First-principles data

Compound; System; Theory; Remark; Vertical level above valence band of bixbyite In2O3 (charge +1 to +2) [eV]; E_relax after vertical transition (+1 → +2) [eV]; Configuration coordinate displacement ΔQ for the +2/+1 transition [amu^½ Å]
O vacancy near the interface of amorphous Al2O3 on the (001) surface of bixbyite In2O3; 3.0 Å into the amorphous Al2O3 from interface 1, at a site bonded to 3 Al; hybrid DFT (HSE06); "one site in one model; one charge is only metastable; not converged with the cell's size; a lower structure may be missing; this method missed its lab check; includes rebonding"; 0.90; 4.44; 18.7